First-principles data

DFT (r2SCAN) run on Σ3 (111)[1-10] symmetric tilt grain boundary of CsCl-structured RuAl with substitutional Co on Ru sites, solute coverage of 3.24 nm⁻² finished: shortest Co–Ru interatomic distance = 2.29 angstrom, shortest Co–Al interatomic distance = 2.49 angstrom, Bader charge of the Co solute = -1.22 e, expansion normal to the boundary relative to the clean boundary = -0.09 angstrom
DFT (r2SCAN) run on Co at the (11-22)[1-100] symmetric tilt grain boundary in hcp Ru, substituting for Ru, 1.06 solute atoms per nm² finished: shortest Co–Ru interatomic distance = 2.48 angstrom, Bader charge of the Co solute = 0.20 e, expansion normal to the boundary relative to the clean boundary = -0.02 angstrom